DFT results

We ran DFT-HSE06 on ordered Si$_{0.75}$Sn$_{0.25}$ (No. 12) and found that its lowest optical phonon frequency at Γ (imaginary shown as negative) is 59.15 cm^-1.

When BiSnAg$_{4}$ (No. 216) is calculated with DFT-HSE06, the lowest optical phonon frequency at Γ (imaginary shown as negative) is 14.43 cm^-1.

We ran DFT-PBEsol on GePtO4 (I41md) and found that its lowest optical phonon frequency at Γ (imaginary shown as negative) is -31.70 cm^-1.

We ran r2SCAN+rVV10 on Sn2PtS3Se3 (Cm) (-1% biaxial strain in the (001) plane) and found that its lowest optical phonon frequency at Γ (imaginary shown as negative) is 53.90 cm^-1.

We ran PET-OMat-S (machine-learned potential) on Ti6O (P-31m) (+3.6% uniaxial strain along [0001], other dimensions held) and found that its lowest optical phonon frequency at Γ (imaginary shown as negative) is 143.2 cm^-1.

When GaAlB3N5 (R3m) is calculated with r2SCAN+D4, the lowest optical phonon frequency at Γ (imaginary shown as negative) is 131.1 cm^-1, the mean high-frequency relative permittivity is 4.780, the directionally averaged long-wavelength refractive index is 2.186 and the optical anisotropy Δn (n$_{e}$ − n$_{o}$) is -0.001.

We ran MACE-MPA-0 (machine-learned potential) on Cd4HgO5 (I4/m) and found that its lowest optical phonon frequency at Γ (imaginary shown as negative) is 74.68 cm^-1.

We ran DFT-PBEsol on RuCaSr$_{2}$Se$_{6}$ (No. 87) and found that its lowest optical phonon frequency at Γ (imaginary shown as negative) is -112.0 cm^-1.

When LiNbO3-type ZnGeO3 (R3c) (+5.4% shear strain between [1-100] and [11-20]) is calculated with DFT-PBEsol, the lowest optical phonon frequency at Γ (imaginary shown as negative) is 122.4 cm^-1, the mean high-frequency relative permittivity is 4.862 and the directionally averaged long-wavelength refractive index is 2.205.

When Y$_{4}$O (No. 221) is calculated with MACE-MPA-0 (machine-learned potential), the lowest optical phonon frequency at Γ (imaginary shown as negative) is 118.1 cm^-1.

When Y2Ni2Te (P-6m2) (-2% biaxial strain in the (0001) plane) is calculated with SevenNet-0 (machine-learned potential), the lowest optical phonon frequency at Γ (imaginary shown as negative) is 84.34 cm^-1.

When La2ScInO (P4/mmm) is calculated with MACE-MPA-0 (machine-learned potential), the lowest optical phonon frequency at Γ (imaginary shown as negative) is 60.41 cm^-1.

We ran r2SCAN+D4 on CdSrCs$_{2}$Cl$_{6}$ (No. 225) and found that its lowest optical phonon frequency at Γ (imaginary shown as negative) is -26.87 cm^-1, its mean high-frequency relative permittivity is 2.742, its directionally averaged long-wavelength refractive index is 1.656 and its optical anisotropy Δn (n$_{e}$ − n$_{o}$) is 0.000.

When InMgSrBa (No. 216) is calculated with DFT-PBEsol, the lowest optical phonon frequency at Γ (imaginary shown as negative) is 71.78 cm^-1.

We ran Hartree-Fock on MoLiCs$_{2}$F$_{6}$ (No. 225) and found that its lowest optical phonon frequency at Γ (imaginary shown as negative) is -141.3 cm^-1.

We ran DFT-PBEsol on orthorhombic PtSi (Pnma) (+6.75% shear strain between [010] and [100]) and found that its lowest optical phonon frequency at Γ (imaginary shown as negative) is 16.77 cm^-1.

We ran PET-OMAD-S (machine-learned potential) on Sc$_{3}$GeTe$_{2}$ (No. 71) and found that its lowest optical phonon frequency at Γ (imaginary shown as negative) is 68.52 cm^-1.

We ran DFT-PBEsol on ordered Sc$_{0.5}$Al$_{0.5}$N (No. 123) (under 6 GPa) and found that its lowest optical phonon frequency at Γ (imaginary shown as negative) is 219.8 cm^-1.

We ran DFT-PBEsol on LiRuF6 (R-3) and found that its lowest optical phonon frequency at Γ (imaginary shown as negative) is 66.96 cm^-1.

We ran GFN1-xTB (tight binding) on Sn6PbSi3 (R3m) and found that its lowest optical phonon frequency at Γ (imaginary shown as negative) is 19.58 cm^-1.

We ran DFT-HSE06 on Cd$_{4}$BeSSe$_{4}$ (No. 160) and found that its lowest optical phonon frequency at Γ (imaginary shown as negative) is 26.99 cm^-1.

We ran DFT-PBEsol on AlBAs2 (P-4m2) (+0.75% biaxial strain in the (001) plane) and found that its lowest optical phonon frequency at Γ (imaginary shown as negative) is 72.09 cm^-1.

When LiPt$_{2}$B (No. 164) is calculated with DFT-PBEsol, the lowest optical phonon frequency at Γ (imaginary shown as negative) is 78.11 cm^-1.

When Ru$_{2}$PtTi (No. 123) is calculated with DFT-PBEsol, the lowest optical phonon frequency at Γ (imaginary shown as negative) is 130.7 cm^-1, the phonon-limited basal-plane resistivity at 300 K is 17.47 μΩ cm, the c-axis ρ$_{e}$-ph at 300 K is 19.31 μΩ cm, the λ$_{ep}$ is 0.699 and the conduction-electron mean free path at 300 K is 4.101 nm.